Calculated properties

Task: estimate the HSE06 result for a (101) slab of scheelite-type hafnium germanate (13.2 Å film).
Answer: electron affinity χ 2.1 eV

Task: estimate the HSE12s result for a (001) slab of Ta5NbMo6 [Immm] (6.8 Å film) (remark: doubtful: it includes the strain energy of another functional's geometry).
Answer: surface energy γ 3.2 J/m²

Task: estimate the PBEsol+DMFT result for a neutral Cr vacancy in Hf2CrMn3 [R-3m] (24-atom cell).
Answer: largest persistent d-electron local moment in the paramagnet 0.803 μ_B and maximum instantaneous local moment of a d shell 2.206 μ_B

Task: estimate the TASK result for Sr4Se3Te [I4/mmm].
Answer: directional harmonic mean hole mass ⟨1/m_h*⟩⁻¹ 0.530 m_e

Q: What does HISS give for a nickel substitutional on rhodium (Ni_{Rh}) in a sheet of RhSbS3 (1 in 8) (remark: doubtful)?
A: The ionization energy is 6.0 eV.

Q: What does r2SCAN give for a (010) slab of M'-type ytterbium orthotantalate (5.3 Å film)?
A: The ⟨d_NN⟩ is 1.934 angstrom, the film thickness measured between the outermost atomic centers is 4.508 angstrom and the closest atom–atom distance is 1.837 angstrom.

Task: estimate the HSEsol result for the (010) surface of Li2TiO3 [C2/c] (4.3 Å film).
Answer: electron affinity χ 3.3 eV

Task: estimate the r2SCAN result for In3Ga2P2Sb3 [R3m].
Answer: formation energy from the elements -0.2 eV atom⁻¹

Task: estimate the HSE06 result for a (11-20) slab of CsReF6 [R-3] (8.0 Å film).
Answer: ionization energy 7.3 eV

Task: estimate the MS0 result for Cl substituting for S (site 3 of 3) in HfZrS3Te [P-3m1] (1 in 18) (remark: doubtful: it includes the strain energy of another functional's geometry).
Answer: substitutional energy 0.0 eV

Q: What does mTASK give for a (100)-cut slab of MgSnP (about 9 Å thick (on the ordered crystal's own axes), with In for the outermost Mg) (remark: doubtful)?
A: The work function is 4.1 eV.

Q: What does HSE06 give for Y6AuAg5 [P2/m]?
A: The density of states within about 0.4 eV of the Fermi energy is 0.533 states/eV per atom.

Q: What does rVV10 give for an arsenic substitutional on tin (As_{Sn}) in 4H-tin(IV) sulfide (1 in 8)?
A: The substitutional energy is 1.5 eV.

Q: What does AM05 give for neutral aluminum on the copper site (Al_{Cu}) in Ni3CuAl4 [Im-3m] (32-atom cell, from the pure elements) (remark: doubtful: it includes the strain energy of another functional's geometry)?
A: The formation energy is 1.1 eV.

Task: estimate the v2-sregTM result for a silver substitutional on molybdenum (Ag_{Mo}) in Cr3Si-type Mo3Al (1 in 24).
Answer: density of states within about 0.4 eV of the Fermi energy 0.541 states/eV per atom

Task: estimate the HSE06 result for a (010) slab of LiNd2O3H [Immm] (3.6 Å film).
Answer: maximum atom-resolved spin moment 2.830 μ_B

Task: estimate the r2SCAN result for a (010) slab of CaRhZn [Pnma] (6.6 Å film).
Answer: surface energy γ 1.1 J/m²

Task: estimate the r2SCAN result for Pt4Ag [I4/m].
Answer: cell volume per atom 16 Å³/atom

Task: estimate the r2SCAN+SOC result for a tungsten substitutional on strontium (W_{Sr}) (site 1 of 2) in LiSr3Ru2O9 [P-3] (1 in 9).
Answer: density of states within about 0.4 eV of the Fermi energy 0.474 states/eV per atom

Task: estimate the WC result for a neutral vacant selenium site (Vac_{Se}) (site 2 of 4) in Cd4ZnSe4Te [Cm] (30-atom cell, from the pure elements) (remark: doubtful: it includes the strain energy of another functional's geometry).
Answer: formation energy 2.9 eV

Task: estimate the PBEsol result for a neutral Ti vacancy in a sheet of ZrTi2Sn2Se10 (30-atom cell) (remark: doubtful).
Answer: total spin magnetic moment of the cell 1.958 μ_B

Q: What does r2SCAN give for a germanium substitutional on phosphorus (Ge_{P}) (site 3 of 3) in In2Al4P3As3 [P3m1] (1 in 12)?
A: The length of lattice vector a is 4.029 angstrom, the cell parameter along the c axis is 20.06 angstrom, the mean dopant–neighbour distance over the 4 closest atoms is 2.489 angstrom and the relative variation of the volume per atom is 0.480 %.

Q: What does PBE0 give for Ag substituting for Zn in ZnAu2F8 [P21/c] (1 in 4) (remark: doubtful)?
A: The theoretical largest energy gap near the Fermi level is 3.022 eV.

Q: What does r2SCAN give for a neutral vacant oxygen site (Vac_{O}) in Ag2PdO2 [C2/m] (35-atom cell, from the pure elements)?
A: The formation energy is 1.7 eV.